First-principles data

According to r²SCAN+U+rVV10, Cr1 F10 Sb1 (space group P21/c) has a formation energy from the elements of -2.37 eV per atom.